Calculated properties

Si(100)-(2×1), with one OH and one H on each dimer, and every OH on the same side of the row, band of the Si-H stretch of SiH bonded to three Si (2 modes per cell) at the reacting site before the step O-H* + MoO2Cl2 → O-MoO2Cl* + HCl, 1.2 nm² cell
functional: PBEsol
intensity-weighted band centre (harmonic): 2091 cm⁻¹

AlN(10-10), with one NH2 on each top Al and one H on each top N, band of the antisymmetric deformation of CH3 bonded to C (mixed with the antisymmetric deformation of CH3 bonded to N; scissor of CH2 bonded to C and N; 5 modes per cell) at the reacting site after the step N-H* + Hf(NEtMe)4 → N-Hf(NEtMe)3* + HNEtMe, 0.9 nm² cell
functional: PBEsol
remark: the product may have lower forms
intensity-weighted band centre (harmonic): 1404 cm⁻¹